Calculated properties

| formula | system | theory | remark | result |
|---|---|---|---|---|
| the aqueous oxidation of the Si-Si bond of Si(SiH3)(CH3)(OH)-SiH3 (a cluster model of silicon with carbon) by H2O2 | 3 further explicit waters, etchant at 1 mol/L, multistep oxidation | ωB97M-V/C-PCM//B3LYP-D4 | this method missed its lab check; the change with temperature is unreliable | log10 of the Eyring rate per bond in s⁻¹ (80 °C, 1 mol/L of etchant) -7.0 |
| the aqueous cleavage of the Si-N bond of Si(NH2)3-NHSiH3 (a cluster model of silicon nitride) by water | 3 further explicit waters, in pure water, associative path | PBE0-D3(BJ)/SMD//B3LYP-D4 | this method missed its lab check; the change with temperature is unreliable; ωB97M-V's Si-N barriers are far below those from measured etch rates | log10 of the Eyring rate per bond in s⁻¹ (80 °C, in pure water) 1.0; log10 of the Eyring rate per bond in s⁻¹ (160 °C, in pure water) 1.7 |
| Si-O bond breaking by HF in the water-solvated Si(CH3)2(OH)-OSi(OH)3 cluster model of a low-permittivity organosilicate | 3 further explicit waters, etchant at 1 mol/L, associative path | ωB97M-V/C-PCM//B3LYP-D4 | this method missed its lab check; the change with temperature is unreliable | log10 of the Eyring rate per bond in s⁻¹ (80 °C, 1 mol/L of etchant) -2.6 |
| the aqueous cleavage of the Si-N bond of Si(NH2)F2-NHSiH3 (a cluster model of silicon nitride) by water | 3 further explicit waters, in pure water, associative path | r2SCAN-D4/SMD//B3LYP-D4 | this method missed its lab check; the change with temperature is unreliable; probably overstates the barrier, as another protonated group would leave first; another path, with a much lower barrier, may be taken instead; ωB97M-V's Si-N barriers are far below those from measured etch rates | log10 of the Eyring rate per bond in s⁻¹ (80 °C, in pure water) 5.9; log10 of the Eyring rate per bond in s⁻¹ (160 °C, in pure water) 6.5 |
| Si-O bond-breaking step in wet etching of low-k SiCOH (modeled by the Si(CH3)3-OH cluster) by aqueous HF2⁻ | 3 further explicit waters, etchant at 1 mol/L, direct path with no adduct | PBE0-D3(BJ)/SMD//B3LYP-D4 | this method missed its lab check; the change with temperature is unreliable | log10 of the Eyring rate per bond in s⁻¹ (80 °C, 1 mol/L of etchant) -1.1 |
| aqueous cleavage of the Si-Si bond of SiH2(OH)-SiH2BH3⁻ (a cluster model of boron-doped silicon) by F⁻ | 3 further explicit waters, etchant at 1 mol/L, associative path | LC-ωPBE-D3(BJ)/SMD//B3LYP-D4 | this method missed its lab check; the change with temperature is unreliable; continuum solvation is poor at so high a charge | log10 of the Eyring rate per bond in s⁻¹ (80 °C, 1 mol/L of etchant) -10.7 |
| aqueous cleavage of the Ge-Ge bond of GeH3-GeH3 (a cluster model of germanium) by HF | 3 further explicit waters, etchant at 1 mol/L, direct path with no adduct | ωB97M-V/C-PCM//B3LYP-D4 | this method missed its lab check; the change with temperature is unreliable; ωB97M-V's barriers for Ge and SiGe are far above those from measured etch rates | log10 of the Eyring rate per bond in s⁻¹ (80 °C, 1 mol/L of etchant) -12.8 |
| Si-Cl bond scission (SiO2 with Cl residue, cluster model: Si(OSiH3)(OH)2-Cl, etchant: HF2⁻, solvent: water) | 3 further explicit waters, etchant at 1 mol/L, associative path | r2SCAN-D4/SMD//B3LYP-D4 | this method missed its lab check; the change with temperature is unreliable | log10 of the Eyring rate per bond in s⁻¹ (80 °C, 1 mol/L of etchant) 7.8 |
| the aqueous cleavage of the Si-N bond of Si(OH)3-N(SiH3)2 (a cluster model of silicon nitride) by water | 3 further explicit waters, in pure water, associative path | r2SCAN-D4/SMD//B3LYP-D4 | this method missed its lab check; the change with temperature is unreliable; ωB97M-V's Si-N barriers are far below those from measured etch rates | log10 of the Eyring rate per bond in s⁻¹ (80 °C, in pure water) -1.8; log10 of the Eyring rate per bond in s⁻¹ (160 °C, in pure water) -1.0 |
| H3O⁺-promoted hydrolysis of the Ge–O bond of the SiGe oxide model cluster Ge(OH)3-OSiH3 in water | 3 further explicit waters, etchant at 1 mol/L, associative path | DLPNO-CCSD(T)/CBS//B3LYP-D4 plus ωB97M-V/SMD solvation | this method missed its lab check; the change with temperature is unreliable; probably too high, as the hydronium must stay beside the bond | log10 of the Eyring rate per bond in s⁻¹ (80 °C, 1 mol/L of etchant) 0.9; log10 of the Eyring rate per bond in s⁻¹ (160 °C, 1 mol/L of etchant) 1.2 |
| the aqueous cleavage of the Hf-O bond of Hf(OH)3-OHf(OH)3 (a cluster model of HfO2) by NH3 | 3 further explicit waters, etchant at 1 mol/L, a path on which the metal first binds the new group | r2SCAN-D4/SMD//B3LYP-D4 | this method missed its lab check; the change with temperature is unreliable; the metal has fewer neighbors than in many solids, so may react far more easily than its film; the metal may hold too few waters; ωB97M-V's barriers on metals are below measured ones; forms with a further bridge, which can be much lower, were left out | log10 of the Eyring rate per bond in s⁻¹ (80 °C, 1 mol/L of etchant) 3.5 |
| reaction in which HF2⁻, accompanied by NH4⁺, splits the Si–N bond of the silicon nitride model fragment SiF3-NHSiH3 in an aqueous medium | 3 further explicit waters, etchant at 1 mol/L, its parts already together, associative path | ωB97M-V/C-PCM//B3LYP-D4 | this method missed its lab check; the change with temperature is unreliable; rough, as its top isn't a saddle; ωB97M-V's Si-N barriers are far below those from measured etch rates | log10 of the Eyring rate per bond in s⁻¹ (80 °C, 1 mol/L of preassociated etchant) 6.4 |
| Si-Si bond cleavage in Si(SiH3)2F-SiH3 (a cluster model of silicon) by OH⁻ in aqueous solution | 3 further explicit waters, etchant at 1 mol/L, associative path | LC-ωPBE-D3(BJ)/SMD//B3LYP-D4 | this method missed its lab check; the change with temperature is unreliable; rough, as its top isn't a saddle | log10 of the Eyring rate per bond in s⁻¹ (80 °C, 1 mol/L of etchant) 6.3 |
| OH⁻-induced Si-Si cleavage in water of the SiH2-SiH2 linkage in the cyclic a-Si model cluster SiH2(SiH2)5 | 3 further explicit waters, etchant at 1 mol/L, associative path | LC-ωPBE-D3(BJ)/SMD//B3LYP-D4 | this method missed its lab check; the change with temperature is unreliable | log10 of the Eyring rate per bond in s⁻¹ (80 °C, 1 mol/L of etchant) 1.3 |
| Ge–Si bond cleavage in GeH2(SiH3)-SiH3 (a cluster model of SiGe) by NH3 in aqueous solution | 3 further explicit waters, etchant at 1 mol/L, direct path with no adduct | LC-ωPBE-D3(BJ)/SMD//B3LYP-D4 | this method missed its lab check; the change with temperature is unreliable; ωB97M-V's barriers for Ge and SiGe are far above those from measured etch rates | log10 of the Eyring rate per bond in s⁻¹ (80 °C, 1 mol/L of etchant) -15.3 |
| aqueous cleavage of the Si-O bond of Si(CH2SiH3)(OH)2-OSiH3 (a cluster model of a low-k film or a silane's monolayer) by HF | 3 further explicit waters, etchant at 1 mol/L, associative path | ωB97M-V/C-PCM//B3LYP-D4 | this method missed its lab check; the change with temperature is unreliable | log10 of the Eyring rate per bond in s⁻¹ (80 °C, 1 mol/L of etchant) 0.3 |